First-principles data

Task: estimate the r2SCAN result for InAuSn (#139).
Answer: density of states within about 0.2 eV of the Fermi energy 0.419 states/eV per atom

Q: What does AM05 give for V2PdCu (#123)?
A: The density of states within about 0.2 eV of the Fermi energy is 0.987 states/eV per atom and the mean magnitude of the group velocity on the Fermi surface is 3.121 10⁵ m/s.

Q: What does PBEsol give for YAu3Si2 (#191)?
A: The density of states within about 0.2 eV of the Fermi energy is 0.424 states/eV per atom.

Task: estimate the SG4 result for PdHF6 (C2/m) (+0.75% biaxial strain in the (001) plane) (remark: doubtful: the average over energy may be far from the value at the Fermi level itself, and can even change the other way).
Answer: density of states within about 0.2 eV of the Fermi energy 0.757 states/eV per atom